Task: estimate the rev-vdW-DF2 result for solid Ga(py)I3 (molecular crystal, space group P-1, 2 formula units per primitive cell).
Answer: calculated density 3.138 g cm⁻³ and lowest zone-center optical phonon frequency 19 cm^-1

Q: What does LDA on r2SCAN+rVV10 geometries give for a slab model of the monoclinic Hf₀.₅Zr₀.₅O₂ (101) surface (P21/c, free-standing, 3 cation layers) (Hf and Zr in alternate planes, bare) (remark: not checked against measurements; the film left that phase as it relaxed, and what it became depends on the search)?
A: The slab energy in excess of the bulk crystal divided by the total area of both surfaces is 1.439 J m⁻², the ΔE_tot w.r.t. the bulk P21/c phase is 1232.5 meV per cation and the absolute vacuum-level difference between the two surfaces is 0.05 eV.